DFT results

An H atom (neighbours Ga at 1.77 Å (which has 4 O), In at 1.83 Å (4 O); nearest O at 2.29 and 2.48 Å) at interstitial H (charge -1; as H on metal; nearest metals Ga at 1.8 Å, In at 1.8 Å, Zn at 2.9 Å, In at 3.0 Å and In at 3.3 Å) in amorphous indium gallium zinc oxide with an atomic ratio of In:Ga:Zn = 3:1:2 was studied in HSE06 on r2SCAN geometries (remark: such values missed their lab check, which had only other elements; a learned potential made the glass; usually not the lowest form at this charge), where its electric quadrupole coupling constant C_Q of the ²H nucleus equals 0.056 MHz and its EFG asymmetry parameter η equals 0.52. An H atom (neighbours Ga at 1.63 Å (which has 3 O), Zn at 1.88 Å (3 O); nearest O at 2.71 and 2.74 Å) at an O vacancy holding two H (charge 0; as two H on metals; the missing O was bonded to 2 Ga and 1 Zn; nearest metals Zn at 1.8 Å, Ga at 2.0 Å, Ga at 2.2 Å, In at 3.6 Å and Zn at 3.7 Å) in non-crystalline InGaZnO<sub>4</sub> formed by cooling at 270 kelvin per picosecond was studied in LAK on r2SCAN geometries (remark: such values missed their lab check, which had only other elements; a learned potential made the glass; includes a lasting rearrangement of the glass), where its electric quadrupole coupling constant C_Q of the ²H nucleus equals 0.071 MHz and its EFG asymmetry parameter η equals 0.32. Within r2SCAN, an H atom (neighbours Zn at 1.69 Å (which has 3 O), In at 1.95 Å (4 O); nearest O at 2.68 and 2.75 Å) at an O vacancy holding one H (charge +1; as H on metal; the missing O was bonded to 3 In and 1 Zn; nearest metals Zn at 1.8 Å, In at 2.2 Å, In at 2.4 Å, In at 2.6 Å and In at 3.2 Å) in amorphous indium gallium zinc oxide with an atomic ratio of In:Ga:Zn = 2:1:2 (remark: such values missed their lab check, which had only other elements; a learned potential made the glass) is found to have an electric quadrupole coupling constant C_Q of the ²H nucleus of -0.038 MHz and an EFG asymmetry parameter η of 0.87. An H atom (of a hydroxyl; nearest O at 0.978 and 2.07 Å; its O has Ga at 2.12 Å (which has 6 O), In at 2.18 Å (6 O), In at 2.33 Å (6 O)) at interstitial H (charge +1; as a hydroxyl; nearest metals In at 2.6 Å, In at 2.8 Å, Ga at 2.8 Å, In at 2.9 Å and Ga at 3.1 Å) in amorphous indium gallium zinc oxide with an atomic ratio of In:Ga:Zn = 2:1:1 was studied in r2SCAN (remark: such values missed their lab check, which had only other elements; a learned potential made the glass), where its electric quadrupole coupling constant C_Q of the ²H nucleus equals 0.262 MHz and its EFG asymmetry parameter η equals 0.06. An H atom (of a hydroxyl; nearest O at 0.977 and 1.77 Å; its O has Zn at 1.99 Å (which has 4 O), Ga at 2.05 Å (5 O), In at 2.24 Å (4 O)) at interstitial H (charge -1; as a hydroxyl; nearest metals Ga at 2.3 Å, In at 2.4 Å, In at 2.4 Å, Zn at 2.5 Å and Ga at 2.5 Å) in amorphous indium gallium zinc oxide with an atomic ratio of In:Ga:Zn = 2:2:1 was studied in LAK on r2SCAN geometries (remark: such values missed their lab check, which had only other elements; a learned potential made the glass; it may ionize in a larger cell; metals trap two of the electrons, and in HSE06 such forms are almost never as stable as charge +1), where its electric quadrupole coupling constant C_Q of the ²H nucleus equals 0.236 MHz and its EFG asymmetry parameter η equals 0.05. An H atom (neighbours Zn at 1.70 Å (which has 3 O), In at 1.95 Å (5 O); nearest O at 2.56 and 2.70 Å) at an O vacancy holding two H (charge +2; as one H on metal and a hydroxyl; the missing O was bonded to 1 In, 2 Ga and 1 Zn; nearest metals Zn at 1.8 Å, In at 2.0 Å, Ga at 2.4 Å, Ga at 2.8 Å and Ga at 3.2 Å) in amorphous indium gallium zinc oxide with an atomic ratio of In:Ga:Zn = 1:2:1 was studied in HSE06 on r2SCAN geometries (remark: such values missed their lab check, which had only other elements; a learned potential made the glass; includes a lasting rearrangement of the glass), where its electric quadrupole coupling constant C_Q of the ²H nucleus equals 0.056 MHz and its EFG asymmetry parameter η equals 0.33. An H atom (of a hydroxyl; nearest O at 0.972 and 2.10 Å; its O has Ga at 1.95 Å (which has 5 O), In at 2.29 Å (5 O)) at interstitial H (charge -1; as a hydroxyl; nearest metals Ga at 2.4 Å, In at 2.5 Å, In at 2.8 Å, Ga at 2.9 Å and Ga at 3.0 Å) in a-InGaO (In:Ga = 1:2) was studied in HSE06 on r2SCAN geometries (remark: such values missed their lab check, which had only other elements; a learned potential made the glass; it may ionize in a larger cell; metals trap two of the electrons, and in HSE06 such forms are almost never as stable as charge +1), where its electric quadrupole coupling constant C_Q of the ²H nucleus equals 0.279 MHz and its EFG asymmetry parameter η equals 0.04. Within HSE06 on r2SCAN geometries, an H atom (of a hydroxyl; nearest O at 0.975 and 2.00 Å; its O has Zn at 2.09 Å (which has 4 O), In at 2.32 Å (5 O)) at an O vacancy holding two H (charge +2; as one H on metal and a hydroxyl; the missing O was bonded to 3 In and 1 Zn; nearest metals Zn at 1.9 Å, In at 2.0 Å, In at 2.3 Å, In at 2.9 Å and Zn at 3.7 Å) in amorphous indium gallium zinc oxide with an atomic ratio of In:Ga:Zn = 1:1:2 (remark: such values missed their lab check, which had only other elements; a learned potential made the glass) is found to have an electric quadrupole coupling constant C_Q of the ²H nucleus of 0.275 MHz and an EFG asymmetry parameter η of 0.03. Within r2SCAN, an H atom (of a hydroxyl; nearest O at 0.984 and 1.85 Å; its O has Zn at 2.02 Å (which has 4 O), Zn at 2.14 Å (3 O), In at 2.16 Å (5 O)) at interstitial H (charge -1; as a hydroxyl; nearest metals Ga at 2.5 Å, Zn at 2.6 Å, Zn at 2.6 Å, In at 2.6 Å and Zn at 2.7 Å) in amorphous indium gallium zinc oxide with an atomic ratio of In:Ga:Zn = 1:1:4 (remark: such values missed their lab check, which had only other elements; a learned potential made the glass; it may ionize in a larger cell; metals trap two of the electrons, and in HSE06 such forms are almost never as stable as charge +1) is found to have an electric quadrupole coupling constant C_Q of the ²H nucleus of 0.234 MHz and an EFG asymmetry parameter η of 0.03. An H atom (neighbours Ga at 1.69 Å (which has 4 O), In at 2.03 Å (5 O); nearest O at 2.48 and 2.48 Å) at interstitial H (charge -1; as H on metal; nearest metals Ga at 1.7 Å, In at 2.0 Å, In at 2.7 Å, Ga at 3.0 Å and In at 3.6 Å) in amorphous In-Ga oxide (In:Ga = 1:1) was studied in HSE06 on r2SCAN geometries (remark: such values missed their lab check, which had only other elements; a learned potential made the glass; usually not the lowest form at this charge), where its electric quadrupole coupling constant C_Q of the ²H nucleus equals 0.074 MHz and its EFG asymmetry parameter η equals 0.16. Within LAK on r2SCAN geometries, an H atom (of a hydroxyl; nearest O at 0.979 and 1.87 Å; its O has In at 2.12 Å (which has 5 O), In at 2.31 Å (6 O)) at interstitial H (charge +1; as a hydroxyl; nearest metals In at 2.5 Å, Ga at 2.6 Å, In at 2.7 Å, In at 2.7 Å and In at 2.8 Å) in amorphous indium gallium zinc oxide with an atomic ratio of In:Ga:Zn = 3:1:1 (remark: such values missed their lab check, which had only other elements; a learned potential made the glass) is found to have an electric quadrupole coupling constant C_Q of the ²H nucleus of 0.248 MHz and an EFG asymmetry parameter η of 0.04. An H atom (of a hydroxyl; nearest O at 0.997 and 1.67 Å; its O has Ga at 1.90 Å (which has 4 O), Ga at 1.93 Å (5 O)) at an O vacancy holding two H (charge +2; as one H on metal and a hydroxyl; the missing O was bonded to 1 In and 3 Ga; nearest metals Ga at 1.9 Å, Ga at 2.2 Å, Ga at 2.3 Å, In at 2.5 Å and Ga at 3.6 Å) in a-InGaO (In:Ga = 1:5) was studied in LAK on r2SCAN geometries (remark: such values missed their lab check, which had only other elements; a learned potential made the glass), where its electric quadrupole coupling constant C_Q of the ²H nucleus equals 0.196 MHz and its EFG asymmetry parameter η equals 0.10.